Bi6VO8(PO4)2 (space group C2); r²SCAN+U; B0 62 GPa